Computed values

| compound | space group | case | functional | remark | result | observed |
|---|---|---|---|---|---|---|
| BiSbAs2 | No. 160 | +1% uniaxial deformation along [1-100], cell otherwise fixed | LDA | - | near-Fermi-level density of states (DOS, window half-width ≈ 0.2 eV) 0.197 states/eV per atom; energy difference ΔE with respect to the unstrained lattice 0.718 meV per atom; uniaxial stress (+ tensile, − compressive) 0.905 GPa | - |
| B2 MnPd | Pm-3m | - | r2SCAN | not the ground state | near-Fermi-level density of states (DOS, window half-width ≈ 0.2 eV) 0.507 states/eV per atom; spin polarization around the Fermi energy -46.09 %; max. atomic spin moment ms 4.237 Bohr magnetons | MnPd (CuAuI type, P4/mmm): ordered moment = 4.4 μB (for Mn, 298 K, neutron diffraction) |
| ZrS (zirconium sulfide) | No. 189 | - | OFR2 | - | near-Fermi-level density of states (DOS, window half-width ≈ 0.2 eV) 0.309 states/eV per atom | - |
| Hg4SSeTe2 | No. 166 | under 1.5 GPa | PBEsol | - | near-Fermi-level density of states (DOS, window half-width ≈ 0.2 eV) 0.546 states/eV per atom | - |
| Cu2SnS3 | Imm2 | at 12 GPa | BEEF-vdW | - | near-Fermi-level density of states (DOS, window half-width ≈ 0.2 eV) 0.032 states/eV per atom | - |
| CaLa2Zn | P4/mmm | - | r2SCAN+SOC | - | near-Fermi-level density of states (DOS, window half-width ≈ 0.2 eV) 1.072 states/eV per atom; avg. Fermi velocity vF 2.534 10⁵ m/s | - |
| Ti-Hf-Bi compound Ti2HfBi | No. 123 | cell parameters taken from Ti2TaBi | MS-B86bl | - | near-Fermi-level density of states (DOS, window half-width ≈ 0.2 eV) 1.075 states/eV per atom; avg. Fermi velocity vF 2.472 10⁵ m/s | - |
| Zr-Ti-Ag compound Zr4TiAg | No. 123 | - | PBEsol | - | near-Fermi-level density of states (DOS, window half-width ≈ 0.2 eV) 1.144 states/eV per atom; Voigt–Reuss–Hill shear modulus 35.97 GPa; VRH-averaged elastic modulus E 96.83 GPa; single-crystal elastic constant C11 153.7 GPa; single-crystal elastic constant C12 58.44 GPa; single-crystal elastic constant C13 96.08 GPa | - |
| Rh-Pd compound Rh2Pd3 | No. 139 | cell parameters taken from Rh2Ni3 | PBEsol | - | near-Fermi-level density of states (DOS, window half-width ≈ 0.2 eV) 1.270 states/eV per atom | - |
| CuO (copper oxide) | No. 156 | - | HSE06 | - | near-Fermi-level density of states (DOS, window half-width ≈ 0.2 eV) 0.771 states/eV per atom | - |
| Hf3VN (hafnium vanadium nitride) | No. 221 | - | PBEsol | - | near-Fermi-level density of states (DOS, window half-width ≈ 0.2 eV) 0.770 states/eV per atom; Voigt–Reuss–Hill shear modulus 101.3 GPa; VRH-averaged elastic modulus E 254.5 GPa; single-crystal elastic constant C11 303.4 GPa; single-crystal elastic constant C12 109.4 GPa; single-crystal elastic constant C44 104.2 GPa | - |
| CdGaBiSe | R3m | - | HSE06 | - | near-Fermi-level density of states (DOS, window half-width ≈ 0.2 eV) 0.020 states/eV per atom | - |
| As3Se2 | No. 166 | - | r2SCAN | doubtful: it relaxed to a cell whose proportions differ from the given one's by over 8% | near-Fermi-level density of states (DOS, window half-width ≈ 0.2 eV) 0.420 states/eV per atom | - |
| CoAl4 | R-3m | - | LDA | - | near-Fermi-level density of states (DOS, window half-width ≈ 0.2 eV) 0.522 states/eV per atom; spin polarization around the Fermi energy -9.95 %; max. atomic spin moment ms 0.397 Bohr magnetons | - |
| W-Co-Cu compound W2Co3Cu | No. 166 | - | HSEsol | doubtful: the cells may be in different spin or electronic states, so their differences needn't come from the stated change | near-Fermi-level density of states (DOS, window half-width ≈ 0.2 eV) 0.381 states/eV per atom | - |
| Hf-Pd-Cu-Sn compound HfPdCuSn2 | No. 119 | - | HSE06 | - | near-Fermi-level density of states (DOS, window half-width ≈ 0.2 eV) 0.293 states/eV per atom | - |
| AuGeAs2 | No. 12 | (100) in-plane biaxial strain of +2% | HSE06 | - | near-Fermi-level density of states (DOS, window half-width ≈ 0.2 eV) 0.247 states/eV per atom; avg. Fermi velocity vF 10.27 10⁵ m/s; energy difference ΔE with respect to the unstrained lattice 7.415 meV per atom; avg. in-plane stress (+ = tension) 2.870 GPa | - |
| AlGa2InN2As2 | No. 6 | under 6 GPa | r2SCAN | - | near-Fermi-level density of states (DOS, window half-width ≈ 0.2 eV) 0.118 states/eV per atom | - |
| Ba4AsP | No. 123 | - | r2SCAN | - | near-Fermi-level density of states (DOS, window half-width ≈ 0.2 eV) 0.609 states/eV per atom; isotropically averaged Drude plasma energy 2.556 eV; ħω_p,ab 2.554 eV; c-axis Drude plasma frequency 2.562 eV; ρ0λ averaged over transport directions 32.85 10⁻¹⁶ Ω m²; resistivity–mean free path product in the basal plane 32.39 10⁻¹⁶ Ω m² | - |
| LaZnSi (lanthanum zinc silicide) | No. 187 | (0001) in-plane biaxial strain of +3% | r2SCAN | - | near-Fermi-level density of states (DOS, window half-width ≈ 0.2 eV) 0.632 states/eV per atom; avg. Fermi velocity vF 3.595 10⁵ m/s; energy difference ΔE with respect to the unstrained lattice 22.92 meV per atom; avg. in-plane stress (+ = tension) 5.178 GPa | - |
| Ti-Mn compound Ti4Mn | No. 87 | - | TASK | - | near-Fermi-level density of states (DOS, window half-width ≈ 0.2 eV) 1.031 states/eV per atom | - |
| Nb-Al compound Nb5Al | No. 65 | - | HISS | - | near-Fermi-level density of states (DOS, window half-width ≈ 0.2 eV) 0.753 states/eV per atom | - |
| Ba-Mg-Al-Sn compound BaMgAlSn2 | No. 119 | +1.5% [001]/[100] shear strain | HSE06 | - | near-Fermi-level density of states (DOS, window half-width ≈ 0.2 eV) 0.387 states/eV per atom; energy difference ΔE with respect to the unstrained lattice 0.390 meV per atom; shear stress τ 0.284 GPa | - |
| Ta-V-Ru compound TaVRu2 | No. 123 | - | PBEsol | - | near-Fermi-level density of states (DOS, window half-width ≈ 0.2 eV) 1.490 states/eV per atom; avg. Fermi velocity vF 3.268 10⁵ m/s; Voigt–Reuss–Hill shear modulus 74.60 GPa; VRH-averaged elastic modulus E 204.9 GPa; single-crystal elastic constant C11 374.4 GPa; single-crystal elastic constant C12 205.6 GPa | - |
| ReMoB2 (rhenium molybdenum boride) | No. 38 | cell parameters taken from ReCrB2 | HSEsol | - | near-Fermi-level density of states (DOS, window half-width ≈ 0.2 eV) 0.300 states/eV per atom; avg. Fermi velocity vF 8.636 10⁵ m/s | - |
| NbTiCN | No. 123 | cell parameters taken from ZrNbCN | PBEsol | - | near-Fermi-level density of states (DOS, window half-width ≈ 0.2 eV) 0.437 states/eV per atom; avg. Fermi velocity vF 6.493 10⁵ m/s | - |
| Rh2CuGe (rhodium copper germanide) | No. 225 | - | HSE06 | - | near-Fermi-level density of states (DOS, window half-width ≈ 0.2 eV) 0.274 states/eV per atom; avg. Fermi velocity vF 7.434 10⁵ m/s | - |
| Zr-Ga-Al compound ZrGaAl2 | No. 139 | under 5 GPa | PBEsol | - | near-Fermi-level density of states (DOS, window half-width ≈ 0.2 eV) 0.304 states/eV per atom; avg. Fermi velocity vF 6.701 10⁵ m/s | - |
| Ni-Sn compound NiSn | No. 194 | - | BLYP | - | near-Fermi-level density of states (DOS, window half-width ≈ 0.2 eV) 0.598 states/eV per atom; avg. Fermi velocity vF 6.349 10⁵ m/s | - |
| ZrTi2Se6 (zirconium titanium selenide) | No. 148 | (0001) in-plane biaxial strain of +1.5% | optB86b-vdW | - | near-Fermi-level density of states (DOS, window half-width ≈ 0.2 eV) 0.253 states/eV per atom | - |
| Ba2HgGe (barium mercury germanide) | No. 225 | cell parameters taken from Sr2HgGe | r2SCAN | - | near-Fermi-level density of states (DOS, window half-width ≈ 0.2 eV) 0.069 states/eV per atom | - |
| Ti2InN (titanium indium nitride) | No. 160 | - | r2SCAN | - | near-Fermi-level density of states (DOS, window half-width ≈ 0.2 eV) 0.554 states/eV per atom; avg. Fermi velocity vF 2.869 10⁵ m/s; isotropically averaged Drude plasma energy 3.388 eV; ħω_p,ab 3.745 eV; c-axis Drude plasma frequency 2.529 eV; ρ0λ averaged over transport directions 16.08 10⁻¹⁶ Ω m² | - |